[DFT (r2SCAN)] amorphous Ga-Zn mixed oxide with a molar Ga-to-Zn ratio of 5:1, O atom (bonded to 3 Ga at 1.89 to 1.98 Å), pristine structure from quench run 7 (remark: such values missed their lab check; a learned potential made the glass): ¹⁷O QCC (C_Q) = 3.59 MHz, quadrupole asymmetry parameter η = 0.16
[HSE06 on r2SCAN geometries] amorphous In-Ga-Zn oxide (In:Ga:Zn = 3:2:1), O atom (bonded to 3 In and 1 Zn; 2.56 Å from the defect) at an O vacancy holding one H (charge +1; as H on metal; the missing O was bonded to 1 In, 1 Ga and 2 Zn; nearest metals Ga at 1.9 Å, Zn at 2.3 Å, In at 2.5 Å, Zn at 2.6 Å and Ga at 3.2 Å) (remark: such values missed their lab check; a learned potential made the glass; includes a lasting rearrangement of the glass): ¹⁷O QCC (C_Q) = -3.16 MHz